At the PET-OMat-S (machine-learned potential) level, antiperovskite Sc3BIn in Pm-3m shows a bulk modulus of 76 GPa.